Computed values

Formula; Symmetry; Theory; Bulk modulus [GPa]
strontium hexafluorosilicate; R-3, no. 148; r2SCAN; 14
WCo; P63/mmc; PBEsol; 316
rubidium trimolybdate; C2/c, no. 15; r2SCAN; 23
SrV4O10; P-1; r2SCAN; 102
Ag2Te3Ti; C2/m, no. 12; r2SCAN+rVV10; 43
B4BeHf; Cmmm, no. 65; r2SCAN+rVV10; 229
Cd8CoTe32Zn23; P-42m, no. 111; r2SCAN+rVV10; 50
CuAl3P2Se2; P-4m2; r2SCAN+rVV10; 83
AuCa35N12Te18; P1, no. 1; r2SCAN+rVV10; 51
PbTe3Y4; I4/mmm, no. 139; r2SCAN+rVV10; 65
CsLiZnTe2; I-4m2; r2SCAN+rVV10; 25
Cu3OPSe3; Cm, no. 8; r2SCAN; 52
CuMn2O5; C2/c, no. 15; r2SCAN+U+rVV10; 200
Al3Co; C2/m, no. 12; r2SCAN; 131
BaCeI6; P-31c, no. 163; r2SCAN+rVV10; 14
Mg2ZrCu; I4/mmm; r2SCAN; 72
Mg4AuIn2; I4/mmm; r2SCAN+rVV10; 55
Ca11F12O12Sr; P1, no. 1; r2SCAN; 92
Au4Sn4Tl3; Immm, no. 71; r2SCAN; 56
IrBe4Cd3Sn8P16; I-4; r2SCAN; 73
Ga7O16Sr6; I-43d, no. 220; r2SCAN; 90
CoGa4; Im-3m; r2SCAN; 93
As2GePbPd4; Imm2, no. 44; r2SCAN+rVV10; 125
TaW; Cmmm, no. 65; r2SCAN+rVV10; 261
F6HfPd; R-3, no. 148; r2SCAN+rVV10; 27
Al3La2Pd4; Cmce, no. 64; PBEsol; 107
Pd4Sb4Sr3; Immm, no. 71; r2SCAN; 74
N3Y2Zr2; C2/m, no. 12; r2SCAN; 165
Fe5Ga2Mn5; C2/m, no. 12; r2SCAN; 118
inverse perovskite InLu3N; -; r2SCAN; 104
2H-TaS2; P63/mmc; r2SCAN+rVV10; 53
P3Pt7Sr2Ti; I-4m2, no. 119; r2SCAN; 154